Compound, Space group, Theory, Result
LaPd5Au2, No. 139, r²SCAN, mean Bader charge (La) 1.48 e; mean Bader charge (Pd) -0.24 e; mean Bader charge (Au) -0.13 e
Y2ZnAl3, No. 194, r²SCAN, field gradient Vzz (Al) 1.15 ×10²¹ V/m²; field gradient's asymmetry (Al) 0.75; quadrupole coupling size (Al) 4.07 MHz; highest NQR line (Al) 1.12 MHz
Hf6CuAl2, No. 189, r²SCAN, states at the Fermi level 0.72 per eV per atom
Pd6AgSb, No. 123, r²SCAN, shear modulus 28.7 GPa; Young's modulus 81.2 GPa; Poisson ratio 0.42; density 11.4 g/cm³; hydrostatic bulk modulus 161 GPa; universal anisotropy index 8.2